DFT results

gaseous NbCl5(OMe2)⁺ (doublet, cation of: pentachloro(dimethyl ether)niobium) was studied in ωB97X-D3(BJ), where its widest Cl–Nb–O angle equals 174 degrees.

gaseous NbCl4(OiPr)⁺ (doublet, cation of: tetrachloro(isopropoxo)niobium) was studied in ωB97X-D3(BJ) (remark: the ion is at best metastable), where its widest Cl–Nb–O angle equals 106 degrees.